DFT results

interstitial-type H defect near the interface of an orthorhombic Hf₀.₅Zr₀.₅O₂(100) layer on non-crystalline Al₂O₃, 1.4 Å into the orthorhombic Hf0.5Zr0.5O2 from interface 1, bonded to 1 O + 1 Zr at charge +1, bonded to 2 Hf + 1 Zr at charge -2 by HSE06 (remark: one site in one model; shallow levels aren't counted) => stable charge state with the Fermi level at the VBM of orthorhombic Hf₀.₅Zr₀.₅O₂ 1 e, most stable charge state for EF at the conduction band minimum of orthorhombic Hf₀.₅Zr₀.₅O₂ -1 e